First-principles data

Calculations on an In atom (bonded to 6 O; 3.80 Å from the defect) at interstitial H (charge -1; as H on metal; nearest metals In at 1.8 Å, In at 1.9 Å, Zn at 2.6 Å, In at 3.2 Å and Zn at 3.5 Å) in amorphous InZnO_x (In/Zn = 2/1) with LAK on r2SCAN geometries (remark: such values missed their lab check, which had only other elements; a learned potential made the glass; usually not the lowest form at this charge) yield a ¹¹⁵In quadrupole coupling C_Q (eQV_zz/h) of 165 MHz.